Simulation summary

Calculations on a two-dimensional crystal of ordered In0.5Ga0.5Se with DFT-PBE yield an ionization energy of 5.90 eV.
With HSE06@PBE, we obtain for the (110) facet of chalcopyrite AgAlTe2 (6.6 Å thick film) an ionization energy of 5.86 eV.
Calculations on the (10-11) facet of alpha-Ga2O3 in #167 (8.4 Å thick film) with HSE06@PBE yield an ionization energy of 8.74 eV.
Calculations on the (100) facet of Sc5InN6 (scandium indium nitride) in #12 (6.8 Å thick film) with DFT-PBE yield an ionization energy of 3.74 eV.